DFT results

DFT (r2SCAN) predicts that orthorhombic MnRh intermetallic (Cmmm, orthorhombic) has a Fermi-level density of states of 0.69 per eV per atom. DFT (r2SCAN) predicts that tetragonal CaHg4F10 (calcium mercury fluoride) (I4/m, tetragonal) has a minimum Ca–F interatomic distance of 2.36 Å and a minimum Hg–F interatomic distance of 2.40 Å. DFT (r2SCAN) predicts that tetragonal CaIrBN (P4/nmm, tetragonal) has an elastic stiffness constant C11 of 257 GPa, an elastic stiffness constant C12 of 165 GPa, an elastic stiffness constant C13 of 89.7 GPa, an elastic stiffness constant C33 of 303 GPa, an elastic stiffness constant C44 of 68.9 GPa and an elastic stiffness constant C66 of 96.3 GPa. DFT (r2SCAN) predicts that orthorhombic Pd4PtZn3 intermetallic (Pmmm, orthorhombic) has a L* value of 83, a CIELAB a* of 0.00, a b* (CIELAB color) of 3 and a metric chroma C*_ab of 4. DFT (r2SCAN) gives DyNiGa2 (Cmcm) a K_0 of 103 GPa. r²SCAN+rVV10 predicts that SrCa2F (Fd-3m) has an ε_2^inter(3 eV) of 2.3 and an ε_2^inter(5 eV) of 1.7. DFT (r2SCAN) predicts that rhombohedral CuAu6Zn8 intermetallic (R-3, rhombohedral) has a mean imaginary part of the interband dielectric function from 800 to 2500 nm of 26. DFT (r2SCAN) gives monoclinic ZnSbF5 (C2/c, monoclinic) a per-atom electron population of the occupied F(2p) states of 5.7 and a F 2p-band center vs. VBM (occupied states) of -3.45 eV.